Simulation summary

With r2SCAN shifted to the HSE06 gap with spin–orbit coupling, we obtain for IrTlCl6 [#166] an ordinary refractive index at 589 nm of 1.93 and a refractive index along the c axis at 589 nm of 1.94.